| Crystal | Case | Method | Remark | Shift in the top-electrode electron injection barrier, referenced to the stoichiometric interface [eV] |
|---|---|---|---|---|
| Rh(111)/Pca2_1-Hf0.5Zr0.5O2(111)/Rh(111) junction in short circuit | 6 cation planes thick, ordered alloy, fcc Rh strained to fit the film, abrupt single-domain model, polarization counted from cubic fluorite, with 1/2 O removed for each outermost cation at its top interface, polarized away from the top interface | TASK on r2SCAN+rVV10 geometries | not checked against measurements | -0.31 |